Computed values

1. SnSi₄CGe₄ (Cm, No. 8), +1.6% (001) biaxial strain: DFT-r2SCAN cell volume per atom 20 Å^3/atom
2. Hf₃Ti₂Ga₃ (P6₃/mcm, No. 193), +1.6% (0001) biaxial strain: DFT-PBE net spin moment 0.0 μ_B/atom
3. TaW₅N₆ (Pm, No. 6), +1.6% (001) biaxial strain: DFT-PBE calculated energy band gap 0.0 eV
4. ordered Sn₀.₅Si₀.₅O₂ (I4̄, No. 82), +0.5% (110) biaxial strain: DFT-PBEsol static ε_r 5
5. Fe₂CoPt₂Ir₃ (Pmm2, No. 25), -1% (010) biaxial strain: DFT-PBEsol cell volume per atom 13 Å^3/atom
6. NbAgSi₂ (P4/nmm, No. 129): PET-OMAD-S (machine-learned potential) (remark: without LO-TO splitting) highest phonon wavenumber at q = 0 (without LO–TO splitting) 336 cm⁻¹
7. YCl₃ (P6₃/m, No. 176): rSCAN electron effective mass 1.28 m₀
8. Ga3SbAs2 (P3m1): DFT-r2SCAN arithmetic mean of the Voigt and Reuss shear moduli 40.36 GPa, Young's modulus E in the Hill approximation 100.2 GPa, elastic stiffness constant C11 123.5 GPa, elastic stiffness constant C12 39.31 GPa, elastic stiffness constant C13 30.44 GPa, elastic stiffness constant C33 135.2 GPa